DFT results

ScLiS₂ in R3̄m, no. 166; r²SCAN+rVV10; bulk modulus K 61 GPa
K₂O₂ in P6̄2m, no. 189; r²SCAN; bulk modulus K 37 GPa
BaHfN2 in P21/c; r²SCAN+rVV10; ρ_calc 7.09 g/cm3; energy above the convex hull of competing phases 133 meV per atom; cohesive energy 6.13 eV/atom
SnK₂S₃ in P1̄, no. 2; r²SCAN+rVV10; magnetic moment 0.0 Bohr magnetons per atom
MoNaAs₂ in P6̄m2, no. 187, (0001) facet; r²SCAN+rVV10; surface energy per unit area 0.7 J/m^2
AlFe₅Zr₃ in C2/m, no. 12; r²SCAN; formation energy from the elements -0.3 eV/atom
Cd₂Cu₉La in P6₃/mmc, no. 194; r²SCAN; mean atomic volume 15 Å³ per atom
Pb₂Hf₂Y₂C₃ in P3̄m1, no. 164, ISPIN = 1; r²SCAN; ρ_calc 9.81 g/cm3; cohesive energy 6.16 eV/atom; density of states at the Fermi level 0.286 per eV per atom
HfZr2S3 in P4/nmm; r²SCAN+rVV10; mean atomic volume 18 Å³ per atom
PdNi in R3̄m, no. 166, (0001) facet, slab: large; r²SCAN; E_ad of O using r²SCAN 1.97 eV
NaTl2Sr(BO3)3 in R3; r²SCAN; mean atomic volume 12 Å³ per atom
Rb₂C₉ in P6/mmm, no. 191; r²SCAN; magnetic moment 0.0 Bohr magnetons per atom
InLiO₂ in I4₁/amd, no. 141; GGA-PBEsol; formation energy from the elements -1.8 eV/atom
NaTaB₂O₆ in R3̄, no. 148; r²SCAN+rVV10; magnetic moment 0.0 Bohr magnetons per atom
Hf₂InS₄ in Cmcm, no. 63; r²SCAN; formation energy from the elements -1.4 eV/atom
Ti₄Sc₅N₇ in R3̄m, no. 166; r²SCAN; ρ_calc 4.54 g/cm3; energy above the convex hull of competing phases 43 meV per atom; cohesive energy 6.39 eV/atom; density of states at the Fermi level 0.36 per eV per atom